DFT results

1. tetragonal Na2Ag2Br3I (P4/mmm, No. 123): vdW-DF-cx (remark: doubtful: the cell and its end members may not have kept one structure) mixing energy relative to Na4Br3I and Ag4Br3I in the Pm-3m structure 26.29 meV atom⁻¹